First-principles data

Calculations on C14 Laves phase NbFe2 (space group P63/mmc, no. 194) with DFT (r2SCAN) yield a spontaneous magnetization of 1.26 T and a spin polarization ratio at the Fermi level of 44 %. Calculations on RaCrAsO (space group P4/nmm) with r2SCAN+rVV10 yield a spontaneous magnetization of 0.43 T and a spin polarization ratio at the Fermi level of -14 %. Calculations on Na3Ca2NpS6 (space group C2/m, no. 12) with DFT (r2SCAN) yield a spontaneous magnetization of 0.085 T. Calculations on RbMn4O8 (space group C2/m, no. 12) with r2SCAN+U yield a spontaneous magnetization of 1.06 T and a spin polarization ratio at the Fermi level of 100 %. Experimentally, BiMnO3 (perovskite) has a saturation moment per atom of 0.72 μB. With r2SCAN+U, we obtain for BiMnO3 (space group Cc, no. 9) a spontaneous magnetization of 0.75 T and a spin polarization ratio at the Fermi level of 100 %. Calculations on La3Ni2Pt13 (space group P6/mmm, no. 191) with DFT (r2SCAN) yield a spontaneous magnetization of 0.026 T and a spin polarization ratio at the Fermi level of -13 %. With DFT (r2SCAN), we obtain for GdNpO4 (space group P4/mmm, no. 123) a spontaneous magnetization of 1.36 T. Calculations on CrRh5Zn2 (space group I4/mmm) with DFT (r2SCAN) yield a spontaneous magnetization of 0.19 T and a spin polarization ratio at the Fermi level of 26 %.